First-principles data

Hf3SiO8 in C2/m, #12
functional: PBE0@PBE
theoretical band gap: 5.38 eV

Hf3TiC3N in R3m, #160, +1% biaxial strain in the (0001) plane
functional: DFT-LDA
theoretical band gap: 0.00 eV